beta-NaFeO2-type MgSiN<sub>2</sub>, (010) surface, 9.7 Å thin film by r2SCAN -> electron affinity 2.20 eV
Na2BaNBr (P4/mmm) by PBEsol -> density of states within about 0.4 eV of the Fermi level 0.254 states/eV per atom
CdZnSnO4 (Pmma) by PBE -> volume 13.3 Å³/atom
TlYS<sub>2</sub> (R-3m, No. 166) by LDA (VWN) -> theoretical band gap 1.36 eV
Hf<sub>3</sub>ZrS<sub>6</sub>Se<sub>2</sub> (Cm, No. 8), neutral Se<sub>S</sub> (site 4 of 6), 24-atom supercell by PBE+D3(BJ) -> mean outward shift of the defect site's first shell of neighbours 0.030 Å, largest shift of a host atom 0.043 Å
Ti2GaAs3 (P-6m2) by PET-OMAD-S (machine-learned potential) -> lowest optical phonon at the zone centre (negative if imaginary) 87.25 cm⁻¹
HfZrSiGeO<sub>8</sub> (P2, No. 3) by SevenNet-0 (machine-learned potential) -> formation energy -2.65 eV/atom
Sb2SSeTe, neutral sulfur vacancy in a sheet, relative to the pure elements, supercell of 35 atoms by PBE (remark: doubtful: it includes the strain energy of another functional's geometry) -> formation energy 1.26 eV
In<sub>5</sub>GaTe<sub>2</sub>Se<sub>4</sub>, free-standing 2D crystal by AM05 -> energy of mixing from In5GaSe6 and In5GaTe6 as such sheets 9.402 meV/atom
In<sub>2</sub>AlP<sub>2</sub>As (P3m1, No. 156), (11-20) surface, 8.3 Å thin film by PW91 -> ionization potential 5.27 eV
Hf<sub>2</sub>Ti<sub>4</sub>C<sub>3</sub>N<sub>3</sub> (P1, No. 1), Si<sub>C</sub> (site 3 of 3), 1 in every 6 substituted by PBEsol -> density of states within about 0.4 eV of the Fermi level 0.320 states/eV per atom
Hf<sub>3</sub>TiO<sub>8</sub> (I-42m, No. 121), neutral F<sub>i</sub>, 24-atom supercell by PBE0 (remark: doubtful) -> theoretical widest gap near the Fermi level 3.746 eV